(001)-oriented Ta₂W surface [#139], t_film = 14.6 Å / r²SCAN / work function: 3.99 eV
h-GaTe, point defect Pb_Te, site fraction 1/16 / r2SCAN+D3(BJ) (remark: doubtful) / substitution energy: 2.30 eV
Ni9Al3C [P4/mmm] / r²SCAN / lattice constant a: 3.671 Å / lattice constant c: 10.39 Å
(110)-oriented PdAuIn₂ surface [#225], t_film = 7.0 Å / HSE06 / density of states within about 0.2 eV of the Fermi level: 0.251 states/eV per atom
Nb₃Ru [#63] / LDA / density of states within about 0.2 eV of the Fermi level: 0.622 states/eV per atom
(112̄0)-oriented Ca₂AgAuAs₂ surface [#187], t_film = 6.6 Å / LDA (remark: doubtful) / work function: 4.40 eV
LaAgF₄ [#123] / r2SCAN+D3(BJ) / calculated smallest direct gap: 3.264 eV
Sr3Ag8In3 [C2/m], Sn substituting for In (next to 6 Ag and 2 In), 1 in 6 / r²SCAN / lattice constant a: 10.95 Å / lattice constant b: 14.29 Å / lattice constant c: 4.770 Å / mean distance from the doped site to its 8 nearest neighbours: 3.042 Å / change in volume per atom: 0.180 %
FrRb₂Ag₃As₂ [#166], point defect Si_As, site fraction 1/8 / r²SCAN / lattice constant a: 6.280 Å / mean distance from the doped site to its 3 nearest neighbours: 2.505 Å / change in volume per atom: 0.475 %
Sc₂AgGa [#123] / PBEsol / volume: 18.8 Å³/atom
Ti₄Mn₃Fe [#123] / r²SCAN (remark: doubtful) / lattice constant a: 3.005 Å / lattice constant c: 12.01 Å
BaZnAl3 [I4mm] / HSE06 / density of states within about 0.4 eV of the Fermi level: 0.291 states/eV per atom
(110)-oriented Hf₂MoIn surface [#123], t_film = 4.8 Å / r²SCAN / density of states within about 0.2 eV of the Fermi level: 1.115 states/eV per atom
HgZn₂Te₃ [#6] / MS-B86bl / calculated widest gap near the Fermi level: 0.469 eV / calculated gap between filled and empty levels: 0.469 eV
(110)-oriented CoPt₃Cu₂ surface [#25], t_film = 4.3 Å / HSE06 (remark: doubtful: it includes the strain energy of another functional's geometry) / surface energy: 1.50 J/m2
AgGaS₂ [#156] / PBEsol / shear modulus (Hill average): 27.22 GPa / Young's modulus (Hill average): 74.01 GPa / elastic constant C11: 122.9 GPa / elastic constant C12: 60.11 GPa / elastic constant C13: 61.29 GPa / elastic constant C33: 194.7 GPa [expt.: AgGaS2 (I-42d): shear modulus = 19 GPa, Young's modulus = 52 GPa]
AgAlSTe [#24] / PET-OMat-S (machine-learned potential) / shear modulus (Hill average): 15.45 GPa / Young's modulus (Hill average): 41.46 GPa / highest zone-centre vibration of the computed cell: 394.4 cm⁻¹ / Poisson's ratio (Hill average): 0.342 / longitudinal speed of sound in a polycrystal: 3.719 km/s / transverse speed of sound in a polycrystal: 1.822 km/s
Mn₂CoAl [#216], point defect Rh_Co, site fraction 1/8 / r2SCAN+rVV10 / net spin moment of the cell: 64 μB / largest spin moment on one atom: 3.702 μB
Sn₂PtS₆, point defect V_S[0] (next to 1 Pt and 2 Sn) in a sheet, supercell size: 27 atoms / HSE06 (remark: doubtful) / electron affinity: 4.54 eV
Na₂TlAs [#11], point defect Hᵢ[0], supercell size: 32 atoms / PBEsol / calculated gap between filled and empty levels: 0.000 eV
TlIn₃Ga₄C₆ [#6] / PBEsol (remark: doubtful: the cell and its end members may not have kept one structure) / energy of mixing from In3Ga5C6 and Tl5In3C6 in the Pm structure: 20.90 meV/atom
Zn₅In₂Te₈ [#119] / r²SCAN / volume: 31.2 Å³/atom
Ca₂LaBiO₆ [#148], point defect S_O, with 16.7% sulfur / HISS+SOC / calculated widest gap near the Fermi level: 3.146 eV / calculated gap between filled and empty levels: 3.146 eV
MnRh₃Ga₂ [#10] / HSE06 / density of states within about 0.4 eV of the Fermi level: 0.165 states/eV per atom / spin polarisation near the Fermi level: -2.72 % / largest spin moment on one atom: 4.286 μB
HgTeCl [#2], sheet, 2 ML / r2SCAN+D3(BJ) / ionization potential: 5.57 eV
Sr₃MgN [#221], point defect O_N, site fraction 1/8 / HISS / density of states within about 0.4 eV of the Fermi level: 0.576 states/eV per atom
(001)-oriented Ca₂W₂N₅ surface [#12], t_film = 17.1 Å / PET-MAD-S 1.6 (machine-learned potential) / surface energy: 0.62 J/m2
Ta₈Zn, (110) film, ca. 14 Å thick, outermost tantalum exchanged for titanium / PBEsol+DMFT / largest lasting moment of a d shell in the paramagnet: 0.513 μB / largest instantaneous moment of a d shell: 1.764 μB / mass enhancement of the quasiparticles: 1.267
(110)-oriented Cs₂RuCl₆ surface [#225], t_film = 7.2 Å / HSE06 / largest spin moment on one atom: 1.537 μB
Sc₂InGaO₆ [#148] / MACE-MPA-0+D3(BJ) (machine-learned potential) / formation energy: -2.73 eV/atom
In3Te4 [R-3m], As substituting for In (site 1 of 2), 1 in 12 / HISS / density of states within about 0.4 eV of the Fermi level: 0.232 states/eV per atom
InAl₅P₆ [#21], point defect Inᵢ[0], supercell size: 24 atoms / TASK / calculated widest gap near the Fermi level: 0.796 eV / calculated gap between filled and empty levels: 0.000 eV